Calculated properties

Calculations on MoClBr2 → MoBr2 + Cl (gas phase) with CCSD(T)//ωB97X-D3(BJ) (remark: not checked against measurements) yield a bond dissociation energy D_0 of 3.90 eV.

Calculations on GaH2(NiPr2) → GaH2 + NiPr2 (gas phase) with ωB97M-V//ωB97X-D3(BJ) (remark: not checked against measurements) yield a bond dissociation energy D_0 of 3.36 eV.

Calculations on SnF2Cl → SnFCl + F (gas phase) with B2GP-PLYP-D3(BJ)//ωB97X-D3(BJ) (remark: not checked against measurements) yield a bond dissociation energy D_0 of 2.65 eV.

With ωB97M-V//ωB97X-D3(BJ), we obtain for MgBr(NH2) → MgBr + NH2 (gas phase) (remark: not checked against measurements) a bond dissociation energy D_0 of 3.59 eV.

With PBE0-D3(BJ)//ωB97X-D3(BJ), we obtain for AlCl(PH3) → Al(PH3) + Cl (gas phase) (remark: not checked against measurements) a bond dissociation energy D_0 of 4.83 eV.

With r2SCAN-D4//ωB97X-D3(BJ), we obtain for the gas-phase dissociation CdMe → Cd + CH3 (remark: not checked against measurements) a bond dissociation energy D_0 of 0.43 eV.

With B2GP-PLYP-D3(BJ)//ωB97X-D3(BJ), we obtain for the gas-phase dissociation GeMe2Cl → GeMe2 + Cl (remark: not checked against measurements; a structure keeps a stray imaginary mode) a bond dissociation energy D_0 of 3.15 eV.

With r2SCAN-D4//ωB97X-D3(BJ), we obtain for TaF5(NH3) → TaF4(NH3) + F (gas phase) (remark: not checked against measurements) a bond dissociation energy D_0 of 6.43 eV.

With B2GP-PLYP-D3(BJ)//ωB97X-D3(BJ), we obtain for CHF2CN → CF2CN + H (gas phase) (parent molecule: difluoroacetonitrile) (remark: not checked against measurements) a bond dissociation energy D_0 of 4.06 eV.

Calculations on the gas-phase dissociation RhCp(CO)(PMe3) → RhCp(CO) + PMe3 with ωB97M-V//ωB97X-D3(BJ) (remark: not checked against measurements; a ground state's spin is unsure) yield a bond dissociation energy D_0 of 2.47 eV.

With ωB97M-V//ωB97X-D3(BJ), we obtain for the gas-phase dissociation AlMeI2 → AlI2 + CH3 (remark: not checked against measurements) a bond dissociation energy D_0 of 3.49 eV.

Calculations on AlH(NiPr2) → Al(NiPr2) + H (gas phase) with PBE0-D3(BJ)//ωB97X-D3(BJ) (remark: not checked against measurements) yield a bond dissociation energy D_0 of 1.76 eV.

With B2GP-PLYP-D3(BJ)//ωB97X-D3(BJ), we obtain for Mo(CO)4(N2) → Mo(CO)4 + N2 (gas phase) (remark: not checked against measurements) a bond dissociation energy D_0 of 0.90 eV.

With ωB97M-V//ωB97X-D3(BJ), we obtain for the gas-phase dissociation HCO → CH + O (remark: not checked against measurements) a bond dissociation energy D_0 of 8.29 eV.

With PBE0-D3(BJ)//ωB97X-D3(BJ), we obtain for the gas-phase dissociation SiHEt → SiH + C2H5 (remark: not checked against measurements) a bond dissociation energy D_0 of 2.88 eV.

With ωB97M-V//ωB97X-D3(BJ), we obtain for the gas-phase dissociation PMe2(NHMe) → PMe2 + NHMe (remark: not checked against measurements) a bond dissociation energy D_0 of 3.24 eV.